{"formula": "InGa6As5Bi2", "sg": "#44", "case": "+2.25% (001) biaxial strain, out-of-plane dimension fixed", "xc": "PET-MAD-S 1.6 (machine-learned potential)", "strain-induced change in total energy [meV atom⁻¹]": 9.758, "half-trace of the in-plane stress tensor (compression negative) [GPa]": 2.555}
{"formula": "BiLaO4", "sg": "#15", "case": "-1% axial strain in the [010] direction", "xc": "DFT (PBEsol)", "strain-induced change in total energy [meV atom⁻¹]": 0.676, "uniaxial stress σ (positive in tension) [GPa]": -1.260}
{"formula": "CSi4", "sg": "#44", "case": "+4.5% (001) biaxial strain, out-of-plane dimension fixed", "xc": "DFT (PBEsol)", "strain-induced change in total energy [meV atom⁻¹]": 49.66, "half-trace of the in-plane stress tensor (compression negative) [GPa]": 10.55}
{"formula": "IrCo4Ni2", "sg": "R3m", "case": "-3% biaxial strain in the (0001) plane, other dimensions held", "xc": "PET-OMat-S (machine-learned potential)", "strain-induced change in total energy [meV atom⁻¹]": 35.76, "half-trace of the in-plane stress tensor (compression negative) [GPa]": -17.70}
{"formula": "Cd5Zn2S6Se", "sg": "R3m", "case": "-2% uniaxial strain along [0001]", "xc": "Stillinger-Weber (force field)", "strain-induced change in total energy [meV atom⁻¹]": 3.405, "uniaxial stress σ (positive in tension) [GPa]": -2.300}
{"formula": "Pb6SSe4Te", "sg": "#156", "case": "(0001) plane strained biaxially by +2.4%", "xc": "GFN1-xTB (tight binding)", "strain-induced change in total energy [meV atom⁻¹]": 6.840, "half-trace of the in-plane stress tensor (compression negative) [GPa]": 1.734}
{"formula": "Cr5RbS8", "sg": "#12", "case": "+1.5% (001) biaxial strain, out-of-plane dimension fixed", "xc": "PET-OMat-S (machine-learned potential)", "strain-induced change in total energy [meV atom⁻¹]": 4.085, "half-trace of the in-plane stress tensor (compression negative) [GPa]": 2.194}
{"formula": "Sr2NiAuAl4", "sg": "Amm2", "case": "-3% biaxial strain in the (001) plane", "xc": "r2SCAN meta-GGA", "remark": "doubtful", "strain-induced change in total energy [meV atom⁻¹]": 19.93}
{"formula": "Al6CuIr3", "sg": "#156", "case": "+2% (0001) biaxial strain, out-of-plane dimension fixed", "xc": "r2SCAN meta-GGA", "remark": "doubtful", "strain-induced change in total energy [meV atom⁻¹]": 13.68}
{"formula": "ZnMgLi2Na2Te4", "sg": "#8", "case": "ε = +3.6% along [010], all other strain components zero", "xc": "PET-OMAD-S (machine-learned potential)", "strain-induced change in total energy [meV atom⁻¹]": 5.156, "uniaxial stress σ (positive in tension) [GPa]": 1.661}
{"formula": "NiCo5Fe2", "sg": "#139", "case": "ε = -3% along [001], all other strain components zero", "xc": "DFT (PBEsol)", "strain-induced change in total energy [meV atom⁻¹]": 9.120, "uniaxial stress σ (positive in tension) [GPa]": -8.984}
{"formula": "corundum-type Mg4Ta2O9", "sg": "P-3c1", "case": "-2% biaxial strain in the (11-20) plane", "xc": "SevenNet-l3i5 (machine-learned potential)", "strain-induced change in total energy [meV atom⁻¹]": 7.532, "half-trace of the in-plane stress tensor (compression negative) [GPa]": -5.536}
{"formula": "Hg3Zn4Se3Te4", "sg": "#160", "case": "(0001) plane strained biaxially by +1%", "xc": "SevenNet-0 (machine-learned potential)", "strain-induced change in total energy [meV atom⁻¹]": 1.129, "half-trace of the in-plane stress tensor (compression negative) [GPa]": 0.602}
{"formula": "Al2Ga3P4Sb", "sg": "#44", "case": "(001) plane strained biaxially by +1.5%", "xc": "GFN1-xTB (tight binding)", "strain-induced change in total energy [meV atom⁻¹]": 2.976, "half-trace of the in-plane stress tensor (compression negative) [GPa]": 1.357}
{"formula": "Rh4HfLa2Ge3", "sg": "#115", "case": "(100) plane strained biaxially by +2%", "xc": "MACE-MPA-0 (machine-learned potential)", "strain-induced change in total energy [meV atom⁻¹]": 6.989, "half-trace of the in-plane stress tensor (compression negative) [GPa]": 2.746}
{"formula": "Ru2As3P", "sg": "#6", "case": "(001) plane strained biaxially by +1.2%", "xc": "r2SCAN meta-GGA", "strain-induced change in total energy [meV atom⁻¹]": 5.490, "half-trace of the in-plane stress tensor (compression negative) [GPa]": 4.542}
{"formula": "Ga4SbAs3", "sg": "#8", "case": "ε = +3% along [001], all other strain components zero", "xc": "N12", "strain-induced change in total energy [meV atom⁻¹]": 7.113, "uniaxial stress σ (positive in tension) [GPa]": 3.334}
{"formula": "Ag2CoY8", "sg": "#12", "case": "ε = +1.5% along [001], all other strain components zero", "xc": "MACE-MPA-0 (machine-learned potential)", "strain-induced change in total energy [meV atom⁻¹]": 1.433, "uniaxial stress σ (positive in tension) [GPa]": 1.116}
{"formula": "Ga2Sc3Na3N6", "sg": "#174", "case": "+1.6% (0001) biaxial strain, out-of-plane dimension fixed", "xc": "DFT (PBEsol)", "strain-induced change in total energy [meV atom⁻¹]": 3.629, "half-trace of the in-plane stress tensor (compression negative) [GPa]": 2.779}
{"formula": "Al3Ga5P8", "sg": "#38", "case": "-2% axial strain in the [001] direction", "xc": "GFN1-xTB (tight binding)", "strain-induced change in total energy [meV atom⁻¹]": 1.814, "uniaxial stress σ (positive in tension) [GPa]": -1.311}
{"formula": "VTi2HfO8", "sg": "#21", "case": "(100) plane strained biaxially by +0.8%", "xc": "PET-OMat-S (machine-learned potential)", "strain-induced change in total energy [meV atom⁻¹]": 1.052, "half-trace of the in-plane stress tensor (compression negative) [GPa]": 1.629}
{"formula": "Cs4IrS4", "sg": "C2/m", "case": "-1.5% uniaxial strain along [100]", "xc": "PET-OMat-S+D3(BJ) (machine-learned potential)", "remark": "not the ground state", "strain-induced change in total energy [meV atom⁻¹]": 0.245, "uniaxial stress σ (positive in tension) [GPa]": -0.058}
{"formula": "m-ZrO2", "case": "-1.5% axial strain in the [001] direction", "xc": "MACE-MPA-0+D3(BJ) (machine-learned potential)", "strain-induced change in total energy [meV atom⁻¹]": 1.349, "uniaxial stress σ (positive in tension) [GPa]": -2.343}
{"formula": "Pb7SnS6Se2", "sg": "P2/m", "case": "+3% biaxial strain in the (100) plane", "xc": "r2SCAN meta-GGA", "strain-induced change in total energy [meV atom⁻¹]": 15.10, "half-trace of the in-plane stress tensor (compression negative) [GPa]": 2.923}